Cu₂As₂SeS (P2₁/c), (2,2) superlattice / DFT-r2SCAN / average distance d_avg from S to the 4 nearest atoms: 2.278 angstrom / average distance d_avg from Se to the 4 nearest atoms: 2.404 angstrom